Simulation summary

- Mo in Im-3m, pair of an off-centre F in a vacant Mo site and a substitutional S on the Mo site, supercell with 108 lattice sites: r2SCAN (remark: this method missed its lab check on indium's pairs in Cu and Ag; may include binding to the vacancy beside F; the two sharing one site, which wasn't tried, may be lower) binding energy E_b in the most energetically favorable arrangement identified (positive values indicate attraction) 1.281 eV